Calculated properties

The reaction N-H* + MoO2Cl2 → N-MoOCl2(OH)* on θ-TaN(0001), with a full layer of NH in the places of the next N (supercell area 0.89 nm², p<sub>gas</sub> = 10 Pa) was studied in transition-state theory on optB88-vdW//r²SCAN+rVV10 (remark: r2SCAN+rVV10 missed its lab check on sticking probabilities; a structure isn't fully relaxed; its electronic state is in doubt), where its log10 of the reverse rate constant in s⁻¹ (250 °C) equals -0.4.
The reaction MoCl5 → MoCl5* (in which the surface's Si-Si bond parts) on Si(110), with one H on each top Si atom (1.25 nm² cell) was studied in HSE06-D3(BJ)//r²SCAN+rVV10 (remark: r2SCAN+rVV10 missed its lab check on barriers; its electronic state is in doubt), where its activation barrier (from the adsorbed state) equals 0.42 eV and its transition-state energy (relative to the separated reactants) equals -0.20 eV.